Formula & Space group & System & Theory & Remark & Energy of substitution [eV] \\
\hline
Cs$_2$Sb$_2$Al$_2$O$_7$ & P-3m1 & substitutional potassium impurity at the cesium site (K$_{\mathrm{Cs}}$), 1 out of 6 & SevenNet-l3i5 (machine-learned potential) & - & -0.02 \\
rhombohedral Bi & R-3m & Cd substituting for Bi, 1 in 32 & r2SCAN+SOC & doubtful: it includes the strain energy of another functional's geometry & 0.84 \\
CaGa$_4$ & I4/mmm & substitutional strontium impurity at the calcium site (Sr$_{\mathrm{Ca}}$), 1 out of 9 & BEEF-vdW & doubtful: it includes the strain energy of another functional's geometry & -0.32 \\
Ag$_3$CuF$_8$ & R-3m & substitutional gold impurity at the copper site (Au$_{\mathrm{Cu}}$), 1 out of 4 & PBEsol & - & 2.19 \\
Pd$_5$Cu$_2$Sb & Fmmm & substitutional bismuth impurity at the antimony site (Bi$_{\mathrm{Sb}}$), 1 out of 4 & HSE06 & - & 0.80 \\
BaZn$_5$ & Cmcm & substitutional gallium impurity at the zinc site (Ga$_{\mathrm{Zn}}$) (site 2 of 3), 1 out of 20 & MS-PBEl & doubtful: it includes the strain energy of another functional's geometry & -0.20 \\
Ag$_4$TeO$_4$S & P2$_1$3 & substitutional manganese impurity at the silver site (Mn$_{\mathrm{Ag}}$) (6-fold site), 1 out of 16 & HSE06 & - & -0.95 \\
caesium nickel fluoride & R3m & substitutional antimony impurity at the nickel site (Sb$_{\mathrm{Ni}}$) (site 1 of 2), 1 out of 6 & mBEEF & doubtful: it includes the strain energy of another functional's geometry & 2.08 \\